With rev-vdW-DF2, we obtain for the bimolecular surface reaction of RhCl(PF3)2 and BH2 adsorbates to Rh(PF3)2 and BH2Cl adsorbates on the (111) face of rhodium (remark: further bonds break past the saddle) a length of the breaking Rh-Cl bond in the transition state of 2.63 Å, a Cl-B bond length in the transition state (forming bond) of 2.30 Å, a magnitude of the TS imaginary frequency with the slab atoms held fixed of 105 1/cm, a net atomic Bader charges summed over the adsorbate in the transition state of -0.19 e and a zero-point energy correction to the forward activation energy of 0.01 eV.
With rev-vdW-DF2, we obtain for the reaction RhCl* + H* → Rh* + HCl* on Al/Rh-terminated RhAl(110) a length of the breaking Rh-Cl bond in the transition state of 4.31 Å, a Cl-H bond length in the transition state (forming bond) of 1.31 Å, a magnitude of the TS imaginary frequency with the slab atoms held fixed of 32 1/cm, a net atomic Bader charges summed over the adsorbate in the transition state of -1.04 e and a zero-point energy correction to the forward activation energy of 0.02 eV.